DFT results

When orthorhombic intermetallic Y3Au (No. 62) is calculated with r2SCAN, the resistivity times mean free path along worst axis is 58.2 ×10⁻¹⁶ Ω m² and the spin polarisation of current is -4 %. When tetragonal yttrium scandium titanium germanide (YScTi2Ge2) (No. 99) is calculated with r2SCAN, the plasma frequency is 2.29 eV, the rms Fermi velocity is 3.61 ×10⁵ m/s, the resistivity times mean free path is 34.4 ×10⁻¹⁶ Ω m², the lowest plasma frequency is 0.19 eV, the highest plasma frequency is 2.80 eV and the resistivity times mean free path along best axis is 23.0 ×10⁻¹⁶ Ω m². We ran r2SCAN on hexagonal vanadium indium aluminum carbide (V4InAlC2) (No. 187) and found that its volume is 13 Å³/atom. We ran r²SCAN + spin-orbit coupling on monoclinic C6H7BrN2O3Pb (No. 14) and found that its valence spin splitting is 0.00 meV, its valence spin splitting coefficient α is 0.00 eV Å, its conduction spin splitting is 0.00 meV and its conduction spin splitting coefficient α is 0.00 eV Å.